First-principles data

- SnZn<sub>2</sub>GeO<sub>6</sub> [R3]: PBE+U mean electron mass 0.20 electron masses
- PbSiCSn [R3m]: PBE+rVV10L (remark: doubtful: it includes the strain energy of another functional's geometry) energy of formation 0.2 eV per atom
- MoTiCN [P3m1], under biaxial strain of -3.6% in the (10-10) plane: PBEsol (remark: doubtful: the k-mesh, or the interpolation on it, may be too coarse) density of states within about 0.2 eV of the Fermi level 0.358 states/eV per atom
- B<sub>2</sub>SbAs [P-4m2]: SevenNet-0 (machine-learned potential) shear modulus (Hill average) 50.87 GPa, Young's modulus (Hill average) 134.0 GPa, elastic constant C11 204.0 GPa, elastic constant C12 64.41 GPa, elastic constant C13 98.37 GPa, elastic constant C33 169.0 GPa
- AgScCs<sub>2</sub>Cl<sub>6</sub> [I4/mmm]: vdW-DF-C09 volume 27 Å³ per atom
- InSbSe<sub>2</sub>Te [R3m], lattice parameters set to BiSbSe<sub>2</sub>Te values: LDA lowest optical phonon at the zone centre (negative if imaginary) 40.99 cm⁻¹
- B2 ScMg [Pm-3m], lattice parameters set to MgLu values: r2SCAN density of states within about 0.2 eV of the Fermi level 1.107 states/eV per atom, mean Fermi velocity 3.742 10⁵ m/s
- SnSi3O8 [P3], at 1.5 GPa: r2SCAN computed smallest direct gap 4.256 eV